gaseous Si(OEt)4 (name: tetraethoxysilane (TEOS)) was studied in r²SCAN-D4//ωB97X-D3(BJ) (remark: not checked against measurements), where its vertical ionization energy equals 8.97 eV and its adiabatic ionization energy equals 8.80 eV.
gaseous PtOCl (name: chlorooxoplatinum) was studied in r²SCAN-D4//ωB97X-D3(BJ) (remark: not checked against measurements; a ground state's spin is unsure), where its vertical ionization energy equals 10.46 eV, its adiabatic ionization energy equals 10.43 eV, its vertical electron affinity equals 2.84 eV and its adiabatic electron affinity equals 3.38 eV.
Within PBE0-D3(BJ)//ωB97X-D3(BJ), gaseous GaEtCl (name: chloro(ethyl)gallium) (remark: not checked against measurements) is found to have a vertical ionization energy of 7.84 eV, an adiabatic ionization energy of 6.87 eV, a vertical electron affinity of 1.24 eV, an adiabatic electron affinity of 1.75 eV and an anion vertical detachment energy of 2.07 eV.
gaseous MeNO2 (name: nitromethane) was studied in ωB97M-V//ωB97X-D3(BJ), where its vertical ionization energy equals 11.45 eV, its adiabatic ionization energy equals 11.06 eV and its adiabatic electron affinity equals 0.24 eV.
Within PBE0-D3(BJ)//ωB97X-D3(BJ), gaseous InMe(CF3) (name: methyl(trifluoromethyl)indium) (remark: not checked against measurements) is found to have a vertical ionization energy of 7.82 eV, an adiabatic ionization energy of 6.73 eV, a vertical electron affinity of 1.45 eV, an adiabatic electron affinity of 1.95 eV and an anion vertical detachment energy of 2.28 eV.